DFT results

## LaTlSeTe (R3m)
DFT-LDA results
calculated band gap: 1.36 eV